DFT results

orthorhombic IrBa₂O₅ (space group Pnma) / DFT (r2SCAN) / average vibrational frequency of the barium atoms 99 cm^-1 / average vibrational frequency of the iridium atoms 194 cm^-1 / average vibrational frequency of the oxygen atoms 392 cm^-1
Na5Hf2F13 (space group C2/m) / DFT (r2SCAN) / average vibrational frequency of the sodium atoms 187 cm^-1 / average vibrational frequency of the hafnium atoms 173 cm^-1 / average vibrational frequency of the fluorine atoms 296 cm^-1
triclinic NbO₂ (space group P1̄) / DFT (r2SCAN) / average vibrational frequency of the niobium atoms 228 cm^-1 / average vibrational frequency of the oxygen atoms 433 cm^-1
monoclinic CrON (space group C2/m) / DFT (r2SCAN) / average vibrational frequency of the chromium atoms 323 cm^-1 / average vibrational frequency of the oxygen atoms 480 cm^-1 / average vibrational frequency of the nitrogen atoms 654 cm^-1
Mg2ZnSb2 (space group Ibam) / DFT (r2SCAN) / average phonon frequency ⟨ω⟩ 130 cm^-1 / first-moment Debye temperature 250 K / largest gap in the vibrational density of states (VDOS) 0 cm^-1 / zero-point vibrational energy (ZPVE) 24.3 meV atom⁻¹ / specific heat cv at 298 K 0.336 J/g·K
triclinic V₄CrNiO₁₂ (space group P1) / r²SCAN+U / average vibrational frequency of the nickel atoms 197 cm^-1 / average vibrational frequency of the chromium atoms 281 cm^-1 / average vibrational frequency of the vanadium atoms 384 cm^-1 / average vibrational frequency of the oxygen atoms 427 cm^-1
zinc blende CdS (space group F4̄3m) / DFT (r2SCAN) / average vibrational frequency of the cadmium atoms 98 cm^-1 / average vibrational frequency of the sulfur atoms 247 cm^-1
wurtzite BAs (space group P6₃mc) / DFT (r2SCAN) / average vibrational frequency of the boron atoms 637 cm^-1 / average vibrational frequency of the arsenic atoms 242 cm^-1
tetragonal Ni₂La₂O₅ (space group P4₂/m) / r²SCAN+U / average vibrational frequency of the lanthanum atoms 143 cm^-1 / average vibrational frequency of the nickel atoms 267 cm^-1 / average vibrational frequency of the oxygen atoms 422 cm^-1
corkite (PbFe₃PO₁₄SH₆) / r²SCAN+U / average vibrational frequency of the lead atoms 52 cm^-1 / average vibrational frequency of the iron atoms 252 cm^-1 / average vibrational frequency of the hydrogen atoms 1667 cm^-1 / average vibrational frequency of the phosphorus atoms 625 cm^-1 / average vibrational frequency of the sulfur atoms 679 cm^-1 / average vibrational frequency of the oxygen atoms 473 cm^-1
orthorhombic BeY₂O₄ (space group Pnma) / DFT (r2SCAN) / average vibrational frequency of the yttrium atoms 192 cm^-1 / average vibrational frequency of the beryllium atoms 709 cm^-1 / average vibrational frequency of the oxygen atoms 431 cm^-1
orthorhombic C₅H₅Cs (space group Pnma) / r²SCAN+rVV10 / average vibrational frequency of the cesium atoms 61 cm^-1 / average vibrational frequency of the carbon atoms 797 cm^-1 / average vibrational frequency of the hydrogen atoms 1590 cm^-1
TeO3 (space group P6322) / DFT (r2SCAN) / average vibrational frequency of the tellurium atoms 253 cm^-1 / average vibrational frequency of the oxygen atoms 473 cm^-1
Ca8Bi3Sb3 (space group C2) / r²SCAN+rVV10 / average vibrational frequency of the calcium atoms 150 cm^-1 / average vibrational frequency of the bismuth atoms 65 cm^-1 / average vibrational frequency of the antimony atoms 92 cm^-1
orthorhombic PtGe₂ (space group Pnnm) / DFT (r2SCAN) / average vibrational frequency of the platinum atoms 110 cm^-1 / average vibrational frequency of the germanium atoms 171 cm^-1
murdochite-type MnMg₆O₈ / r²SCAN+U / average vibrational frequency of the magnesium atoms 344 cm^-1 / average vibrational frequency of the manganese atoms 366 cm^-1 / average vibrational frequency of the oxygen atoms 468 cm^-1